{"formula": "CsLiMnTe2", "sg": "I-4m2", "case": "neutral Mn vacancy, 45-atom cell", "xc": "hybrid DFT (HSE06)", "remark": "not the ground state", "theoretical largest E_g near the Fermi energy [eV]": 2.074, "total magnetic moment per cell [μB]": 38, "maximum local spin moment [μB]": 4.617}
{"formula": "Cu2SiO3", "sg": "Cmc21", "case": "aluminum incorporated on the silicon sublattice (AlSi), on 1 of 6 sublattice sites", "xc": "HLE16", "theoretical largest E_g near the Fermi energy [eV]": 2.457, "theoretical highest occupied to lowest unoccupied eigenvalue gap [eV]": 0.000}
{"formula": "pyrite-type SiN2", "case": "gold incorporated on the silicon sublattice (AuSi), on 1 of 8 sublattice sites", "xc": "DD-RSH-CAM", "theoretical largest E_g near the Fermi energy [eV]": 2.693, "total magnetic moment per cell [μB]": 1, "maximum local spin moment [μB]": 0.310}
{"formula": "LuBi2O4At", "sg": "P4/mmm", "case": "tin incorporated on the bismuth sublattice (SnBi), on 1 of 8 sublattice sites", "xc": "DFT (r2SCAN)", "theoretical largest E_g near the Fermi energy [eV]": 0.877, "theoretical highest occupied to lowest unoccupied eigenvalue gap [eV]": 0.000}
{"formula": "Ge5Si7", "sg": "P-4m2", "xc": "hybrid DFT (HSE06)", "theoretical largest E_g near the Fermi energy [eV]": 0.997, "theoretical highest occupied to lowest unoccupied eigenvalue gap [eV]": 0.997}
{"formula": "Cs2Cu2ZrTe4", "sg": "C222", "case": "hafnium incorporated on the zirconium sublattice (HfZr), on 1 of 4 sublattice sites", "xc": "hybrid DFT (HSE06)", "theoretical largest E_g near the Fermi energy [eV]": 2.027, "theoretical highest occupied to lowest unoccupied eigenvalue gap [eV]": 2.027}
{"formula": "hexagonal LaBr3", "case": "selenium incorporated on the bromine sublattice (SeBr), on 1 of 18 sublattice sites", "xc": "DD-r2SCANH", "remark": "doubtful", "theoretical largest E_g near the Fermi energy [eV]": 2.698, "expt.": "undoped LaBr3 (P63/m): band gap 5.3 eV"}
{"formula": "LaP2", "sg": "Cc", "case": "samarium incorporated on the lanthanum sublattice (SmLa) (site 2 of 4), on 1 of 8 sublattice sites", "xc": "DD-PBE0", "remark": "doubtful", "theoretical largest E_g near the Fermi energy [eV]": 0.320}
{"formula": "NaMoTl2F6", "sg": "Fm-3m", "xc": "hybrid DFT (HSE06)", "theoretical largest E_g near the Fermi energy [eV]": 2.800, "theoretical highest occupied to lowest unoccupied eigenvalue gap [eV]": 2.800, "maximum local spin moment [μB]": 1.972}
{"formula": "La3NbO7", "sg": "Cmcm", "case": "neutral vacant niobium site (VNb), supercell of 44 atoms", "xc": "hybrid DFT (HSE06)", "theoretical largest E_g near the Fermi energy [eV]": 2.065, "theoretical highest occupied to lowest unoccupied eigenvalue gap [eV]": 0.000, "total magnetic moment per cell [μB]": 5, "maximum local spin moment [μB]": 0.877, "expt.": "undoped La3NbO7 (phase not stated): band gap 3.9 eV (powder)"}
{"formula": "Ga2Al2PAs3", "sg": "Fmm2", "case": "silicon incorporated on the arsenic sublattice (SiAs) (site 1 of 2), on 1 of 12 sublattice sites", "xc": "DFT-PBEsol", "theoretical largest E_g near the Fermi energy [eV]": 0.927, "theoretical highest occupied to lowest unoccupied eigenvalue gap [eV]": 0.000}
{"formula": "CuAsF5", "sg": "C2/c", "case": "sulfur incorporated on the fluorine sublattice (SF) (next to 1 As), on 1 of 20 sublattice sites", "xc": "HSE06+D3(BJ)", "remark": "not the ground state; doubtful", "theoretical largest E_g near the Fermi energy [eV]": 2.213, "theoretical highest occupied to lowest unoccupied eigenvalue gap [eV]": 2.213, "total magnetic moment per cell [μB]": 3, "maximum local spin moment [μB]": 0.831}